{"compound": "Mg2Zn4Se4TeS", "space_group": "No. 8", "method": "PBEsol", "electron effective mass [m_e]": 0.13}